DFT results

ordered Hf$_{0.25}$Ti$_{0.75}$O$_{2}$ (space group Immm, #71), vanadium dopant on a Ti site (site 1 of 2), 1 of 9 replaced by PBE (remark: doubtful: the run may have ended in a false, metastable or unconverged electronic or spin state) => max. atomic spin moment m$_{s}$ 1.010 Bohr magnetons
CuAl2-type chromium diantimonide, neutral Li at an interstitial site, 24-atom cell, Cr-rich growth conditions by PBEsol => E$_{form}$ 1.76 eV
B2 iron rhodium (110) (space group Pm$\bar{3}$m, #221), 8.4 Å slab by PBEsol => nearest-neighbor distance averaged over all atoms 2.535 angstrom, film thickness (nucleus to nucleus) 6.408 angstrom, shortest nearest-neighbor distance 2.492 angstrom
Ga$_{2}$In$_{3}$P$_{2}$As$_{3}$ (space group R3m, #160) by PET-OMAD-S (machine-learned potential) => formation energy per atom -0.23 eV per atom